Simulation summary

MgInSiN3 (Cc), Ge substituting for Si, 1 in 8; DFT (LDA) (remark: doubtful: it includes the strain energy of another functional's geometry); ΔE_sub 2.48 eV
GeV5 (Cmmm, No. 65), (100) face, 10.3-Å-thick slab; PET-OMAD-S (machine-learned potential); E_surf 2.35 J m-2
In3AlAs2Sb2 (Amm2), neutral Sb vacancy, 32-atom cell, from the pure elements; PBEsol+D3(BJ) (remark: doubtful: it includes the strain energy of another functional's geometry); ΔEf 2.50 eV
γ-N3Nb4 (I4/mmm, No. 139), Nb-site Co (CoNb) (4-fold site), x_Co = 5%; r2SCAN+rVV10; DOS within ~0.4 eV of EF 0.385 states/eV per atom; spin polarisation near the Fermi level -3.89 %; total spin magnetic moment of the cell 1.666 Bohr magnetons; largest local spin magnetic moment μ_spin 1.702 Bohr magnetons
EuPPd (P6_3/mmc, No. 194), (11-20) face, 6.2-Å-thick slab; hybrid DFT (HSE06) (remark: doubtful: it includes the strain energy of another functional's geometry); E_surf 1.19 J m-2
Fe2O6Sr (P-31m, No. 162); PET-OMat-S (machine-learned potential); Hill shear modulus 46.98 GPa; modulus of elasticity (Hill average) 120.8 GPa; elastic modulus C11 184.2 GPa; elastic modulus C12 75.29 GPa; elastic modulus C13 52.86 GPa; elastic modulus C33 132.3 GPa
CrGaRuV (F-43m, No. 216), (110) face, 4.2-Å-thick slab; DFT (PBEsol) (remark: doubtful); average distance from each atom to its closest neighbor 2.405 Å; vertical distance between the film's topmost and bottommost nuclei 2.671 Å; minimum atomic pair distance r_min 2.342 Å
AcZn2VN4 (I-42m); DFT (PBEsol) (remark: without LO-TO splitting); maximum zone-center phonon frequency (no LO-TO splitting) 778 cm⁻¹
perovskite bismuth indate (Pna2_1, No. 33), (100) face, 11.9-Å-thick slab; r2SCAN+rVV10; theoretical Eg 2.85 eV
AgAl2Cu8Pt (P1, No. 1), Ag-site In (InAg), 1/4 substitution; hybrid DFT (HSE06); ΔE_sub -0.25 eV
F6FeY (Fm-3m, No. 225); DFT (PBEsol); K0 90 GPa
Ag7CuRh (Imm2, No. 44); r2SCAN+SOC; DOS within ~0.4 eV of EF 0.411 states/eV per atom
Al5Co4Ni3Ta2Ti2 (Cm, No. 8); DFT (PBEsol); theoretical Eg 0.00 eV
NiScSn, (100)-oriented slab, approximately 10 Å thick, with Ge on the outermost Sn sites; DFT (r2SCAN); DOS within ~0.2 eV of EF 0.525 states/eV per atom
Cu2NiSn4 (C2/m, No. 12), (001) face, 10.3-Å-thick slab; DFT (PBEsol); theoretical Eg 0.00 eV
PbIn2O4 (C2/m); MACE-MPA-0 (machine-learned potential); cell volume per atom 16.7 Å³ per atom